Relaxed structures from a DFT study of these cases:
- the reaction La(Me2amd)2* + Cl* + H(Me2amd)(g) → La(Me2amd)3* + HCl(g) (Me2amd = N,N'-dimethylacetamidinate) at a top La atom (originally bonded to 8 Cl) on LaCl3(10-10)
- the reaction La(Me2amd)3* → La vacancy + La(Me2amd)3(g) (Me2amd = N,N'-dimethylacetamidinate) at a top La atom (originally bonded to 8 Cl) on LaCl3(10-10)
- the reaction La* + 3 Cl* → La vacancy + LaCl3(g) at a top La atom (originally bonded to 8 Cl) on LaCl3(10-10)
- the reaction La* + 3 Cl* + 3 H(Me2amd)(g) → La vacancy + La(Me2amd)3(g) + 3 HCl(g) (Me2amd = N,N'-dimethylacetamidinate) at a top La atom (originally bonded to 8 Cl) on LaCl3(10-10)
- the etch reaction LaCl3(s) + 3 H(Me2amd)(g) → La(Me2amd)3(g) + 3 HCl(g) (Me2amd = N,N'-dimethylacetamidinate) of bulk LaCl3 (P63/m)
- a top La atom (originally bonded to 8 Cl) carrying 2 Me2amd (the surface has 2 Cl fewer; Me2amd = N,N'-dimethylacetamidinate) on LaCl3(10-10)
- a top La atom (originally bonded to 8 Cl) carrying 3 Me2amd (the surface has 3 Cl fewer; Me2amd = N,N'-dimethylacetamidinate) on LaCl3(10-10)

They can include metastable forms and reference structures, such as a clean host or a free molecule. Learned potentials proposed many of the starting structures, and made any amorphous part.

A slab (C12Cl69H27La24N6), relaxed in r2SCAN+rVV10 with the first 24 atoms held:
138
Lattice="14.9225 0 0 7.4612 13.1115 0 0 0 32.5" pbc="T T F"
Cl 4.605 1.092 6.001
Cl 12.065 1.092 6
Cl 4.604 5.463 6
Cl 12.065 5.463 6
Cl 12.065 9.834 6
Cl 19.526 9.833 6.001
Cl 1.692 1.092 7.381
Cl 9.152 1.092 7.381
Cl 9.153 5.463 7.381
Cl 16.614 5.463 7.381
Cl 9.153 9.833 7.381
Cl 16.614 9.833 7.381
La 3.735 3.277 7.649
La 11.196 3.277 7.649
La 11.196 7.648 7.649
La 18.657 7.647 7.649
La 11.196 12.018 7.649
La 18.657 12.018 7.649
Cl 6.613 3.278 7.957
Cl 14.074 3.277 7.956
Cl 6.613 7.648 7.957
Cl 14.074 7.648 7.956
Cl 14.074 12.018 7.957
Cl 21.535 12.018 7.956
Cl 4.503 1.094 9.488
Cl 11.95 1.097 9.47
Cl 4.502 5.455 9.486
Cl 11.954 5.468 9.478
Cl 11.963 9.835 9.488
Cl 19.416 9.827 9.487
La 14.884 5.467 9.745
La 7.442 1.101 9.787
La 14.88 1.085 9.751
La 7.441 5.453 9.788
La 7.416 9.833 9.779
La 14.892 9.837 9.776
Cl 1.928 3.276 9.963
Cl 9.41 3.28 9.974
Cl 9.393 7.649 9.985
Cl 16.853 7.65 9.964
Cl 9.385 12.009 9.963
Cl 16.863 12.022 9.976
Cl 13.723 3.282 11.342
Cl 6.329 3.272 11.407
Cl 6.284 7.616 11.386
Cl 13.728 7.633 11.389
Cl 13.771 12.035 11.385
Cl 21.145 12.051 11.374
Cl 1.172 1.058 12.419
Cl 16.078 5.47 12.425
Cl 8.687 1.114 12.529
Cl 8.677 5.432 12.545
Cl 16.106 9.822 12.476
Cl 8.547 9.87 12.475
Cl 12.96 9.852 13.847
Cl 5.527 1.095 13.87
La 15.004 3.239 13.936
Cl 5.546 5.419 13.884
Cl 20.367 9.809 13.876
Cl 13.009 1.252 14.023
Cl 12.945 5.374 13.995
La 14.907 7.631 14.079
La 7.428 7.669 14.096
La 14.966 12 14.088
La 7.317 12.063 14.1
La 7.549 3.269 14.161
Cl 2.977 3.261 14.305
Cl 10.346 12.051 14.334
Cl 17.827 7.566 14.378
Cl 10.346 7.731 14.363
Cl 17.796 12.069 14.663
Cl 10.411 3.195 14.958
Cl 15.697 5.391 15.844
Cl 0.85 1.104 15.864
H 13.144 3.516 15.928
Cl 15.716 9.755 15.879
Cl 8.201 9.885 15.889
Cl 8.111 1.046 15.964
Cl 8.237 5.517 16.001
La 3.709 1.091 16.145
La 11.087 9.919 16.136
La 3.678 5.433 16.166
La 11.061 5.635 16.346
La 18.656 9.781 16.331
Cl 5.724 3.28 16.516
Cl 5.713 7.558 16.498
Cl 13.146 7.738 16.478
Cl 13.16 11.982 16.478
Cl 20.626 12.026 16.484
H 14.614 3.118 16.858
C 13.54 3.319 16.935
La 10.914 0.83 17.028
N 12.784 2.258 17.501
H 13.472 4.267 17.494
H 15.755 12.13 17.663
Cl 2.783 3.234 17.842
Cl 17.634 7.397 17.904
Cl 10.167 7.93 17.911
Cl 10.252 12.097 17.863
N 17.65 11.37 18.142
H 8.306 1.253 18.514
N 9.811 2.695 18.468
N 11.125 4.59 18.48
C 16.24 11.588 18.473
C 13.153 1.654 18.636
H 12.508 6.171 18.592
N 19.464 10.1 18.6
H 15.683 10.653 18.594
H 15.071 2.651 18.815
H 6.358 9.158 18.92
C 18.342 10.62 19.041
N 12.255 0.81 19.124
C 10.42 3.655 19.136
H 15.068 0.936 19.222
C 8.871 1.869 19.214
C 14.489 1.863 19.284
C 12.017 5.441 19.252
H 16.11 12.175 19.387
C 5.426 9.339 19.455
H 12.829 4.872 19.724
H 5 8.367 19.73
H 8.124 2.456 19.758
H 9.365 1.201 19.935
H 11.51 6.037 20.017
H 20.811 12.322 19.983
C 20.074 13.09 20.249
H 14.372 2.097 20.344
H 17.091 9.465 20.306
H 5.671 9.883 20.373
C 17.787 10.305 20.4
C 10.368 3.749 20.642
H 19.183 12.581 20.614
H 17.237 11.142 20.828
H 11.385 3.756 21.039
H 9.901 4.686 20.952
H 13.021 0.557 21.086
H 9.835 2.925 21.101
H 18.575 10.005 21.085
